Simulation summary

crystal	case	theory	remark	passivation energy with respect to molecular Cl2 for EF at midgap of amorphous InGaZnO4 (exothermic < 0) [eV]	defect passivation energy using HCl precursor, 1/2 H2 released, mid-gap Fermi level of amorphous InGaZnO4 (negative = energy released) [eV]
O vacancy with added Cl near the amorphous SiO2/amorphous InGaZnO4 interface (model 2)	z = 0.5 Å into amorphous InGaZnO4, with z = 0 at interface 1	HISS	one site in one model; includes a wider rearrangement of the stack; a lower structure may be missing; not checked against measurements	-1.18	-0.16